[DFT-PBE] CoSiV (space group F-43m), (110) face, 5.7 Å thick: average distance from each atom to its closest neighbor = 2.277 angstrom, separation of the film's two opposite outermost atomic planes = 3.748 angstrom, shortest interatomic distance = 2.257 angstrom
[DFT-PBEsol] CGeSi4 (space group Cm), (010) face, 7.1 Å thick: average distance from each atom to its closest neighbor = 2.022 angstrom, separation of the film's two opposite outermost atomic planes = 5.969 angstrom, shortest interatomic distance = 1.797 angstrom